Formula, Symmetry, Case, Method, Result, measured
TaI3Br2, P-1, -, DFT-HSE06, calculated smallest direct gap 2.24 eV, -
Sc6NiSi3, Pmmm, no spin, DFT-PBE, E_form -0.65 eV atom⁻¹, -
Y2Ni2Ge, Immm, -, DFT-r2SCAN, ρ_calc 6.73 g cm⁻³; ΔE vs. competing phases 52 meV atom⁻¹; cohesive energy E_c 4.91 eV atom⁻¹; density of states at the Fermi level 0.65 per eV per atom, -
RbS, P63/mmc, -, r2SCAN+rVV10, ρ_calc 3.00 g cm⁻³; ΔE vs. competing phases 8 meV atom⁻¹; cohesive energy E_c 3.05 eV atom⁻¹, RbS (phase not stated): density 2.79 g/cm³
cubic GaN, -, -, r2SCANh, calculated band gap 2.93 eV, "band gap 3.3 eV (zincblende, 0 K)"
Ca2FeCoB2, P-4m2, -, r2SCAN+rVV10, ρ_calc 3.44 g cm⁻³; ΔE vs. competing phases 67 meV atom⁻¹; cohesive energy E_c 4.69 eV atom⁻¹; density of states at the Fermi level 0.56 per eV per atom, -
Ta4Co5As5, I-4, -, DFT-r2SCAN, V/N 15.8 Å³/atom, -
UCI, C2/m, -, DFT-HSE06, calculated band gap 0.17 eV, -
InAl2Sb3, Imm2, -, r2SCAN+rVV10, ρ_calc 4.79 g cm⁻³; ΔE vs. competing phases 3 meV atom⁻¹; cohesive energy E_c 3.31 eV atom⁻¹, -
La3Pt2Ge5, Cmcm, -, DFT-r2SCAN, ρ_calc 8.66 g cm⁻³; ΔE vs. competing phases 49 meV atom⁻¹; cohesive energy E_c 5.24 eV atom⁻¹; density of states at the Fermi level 0.38 per eV per atom, -
RbSbSiO5, Immm, -, DFT-r2SCAN, E_form -2.18 eV atom⁻¹, -
K3Ni4Cr2F18, C2, -, r2SCAN+U+rVV10, calculated smallest direct gap 0.39 eV, -
Ba2NiMnO6, Fm-3m, -, r2SCAN+U, ρ_calc 6.35 g cm⁻³; ΔE vs. competing phases 181 meV atom⁻¹; density of states at the Fermi level 0.99 per eV per atom, -
NaFeZr2F11, C2/m, -, r2SCAN+U, ρ_calc 3.60 g cm⁻³; ΔE vs. competing phases 3 meV atom⁻¹, -
MgZn2P2, R3m, -, DFT-r2SCAN, E_form -0.46 eV atom⁻¹, -
LaBe2H7, Cm, -, DFT-HSE06, calculated band gap 3.19 eV, -
NaRh2H7, Cmmm, -, "the learned potential PET-MAD, at its own relaxed structure and not DFT's", MLFF-relaxed volume 7.92 Å³/atom; MLIP formation energy of the MLIP-relaxed structure -0.102 eV atom⁻¹; energy above the hull after geometry optimization with a machine-learning force field alone 57 meV atom⁻¹, -
Sr2LaVO6, Cmc21, -, DFT-r2SCAN, V/N 16.4 Å³/atom, -
Ba(OH)2·H2O, Pmc21, -, r2SCAN+rVV10, V/N 10.3 Å³/atom, -
ZrICl2, Pmmn, -, r2SCAN+rVV10, ρ_calc 3.80 g cm⁻³; ΔE vs. competing phases 16 meV atom⁻¹; cohesive energy E_c 4.28 eV atom⁻¹, -
Ra2AcTaO6, R-3, -, r2SCANh, net spin moment 0.00 μB per atom, -
La2Ti3O9, P4/mmm, -, DFT-r2SCAN, E_form -3.55 eV atom⁻¹, -
PbMgGe2O6, P-3, -, r2SCAN+rVV10, E_form -2.04 eV atom⁻¹, -
LuAuSe2, P21/c, -, r2SCAN+rVV10, ρ_calc 9.02 g cm⁻³; ΔE vs. competing phases 89 meV atom⁻¹; cohesive energy E_c 4.69 eV atom⁻¹, -
Mn2SnVO6, P1, -, r2SCAN+U, maximum atomic magnetic moment μ_max 4.16 Bohr magnetons; magnetization 0.00 T; ferromagnetic stabilization energy relative to the lowest competing magnetic order -4.6 meV per magnetic atom, -
PbGaB2O5F, Pmn21, -, DFT-PBE, E_form -2.10 eV atom⁻¹, -
Ti6RhIr, R-3, -, DFT-PBE, V/N 15.8 Å³/atom, -
Ge2SiO6, I-42d, -, DFT-PBE, ρ_calc 3.07 g cm⁻³; ΔE vs. competing phases 12 meV atom⁻¹; cohesive energy E_c 5.40 eV atom⁻¹, -
Pb2ScPaO6, R3, -, DFT-HSE06, calculated smallest direct gap 3.82 eV, -
Ra2SrTe6, I422, -, DFT-HSE06, calculated band gap 1.19 eV, -
Hf2WRe3, P63/mmc, -, DFT-r2SCAN, net spin moment 0.00 μB per atom, -
Cs2Zn3SnSb4, P-6m2, -, DFT-r2SCAN, calculated band gap 0.00 eV, -